First-principles data

When orthorhombic YNiAl5 in Cmcm, orthorhombic is calculated with r²SCAN, the volume is 18 Å³ per atom.